Simulation summary

In3Al4As4Bi3 (R3m), at 2 GPa by r2SCAN meta-GGA => change in volume -3.448 %
MnPdRhFe (#119), at 6 GPa by DFT (PBEsol) => change in volume -3.055 %
lanthanum yttrium oxide (#148), at 6 GPa by HSE06 hybrid DFT => change in volume -4.542 %
AgPtF6 (#148), at 12 GPa by r2SCAN meta-GGA => change in volume -15.72 %
Al6N2P3As (#156), at 4 GPa by r2SCAN meta-GGA => change in volume -3.547 %
Zn5CdMgO7 (#160), at 10 GPa by r2SCAN meta-GGA => change in volume -6.119 %
B2Cl3I3 (#174), at 0.5 GPa by HSE06+D3 => change in volume -10.84 %
Ag2S3 (#166), at 7.5 GPa by r²SCAN+D3(BJ) => change in volume -6.468 %
Bi3Se3O2 (I4/mmm), at 4 GPa by r²SCAN+D3(BJ) => change in volume -5.180 %
phosphorus (#166), at 4 GPa by HSE06+D3 => change in volume -29.10 %
NaNCO (#160), at 12 GPa by DFT (PBEsol) => change in volume -22.97 %
CO2 (P42/mnm), at 2 GPa by HSE06+D3 (remark: doubtful: two programs disagree under rVV10) => change in volume -15.22 %
Ge5SSe2Te2 (#166), at 3 GPa by r2SCAN meta-GGA => change in volume -4.502 %
Hg2SrBaSb2 (#164), at 4 GPa by r2SCAN meta-GGA => change in volume -9.300 %
Pt3Ru (#129), at 10 GPa by r2SCAN meta-GGA => change in volume -3.173 %
AuNi2Pd9 (#123), at 12 GPa by DFT (PBEsol) => change in volume -5.065 %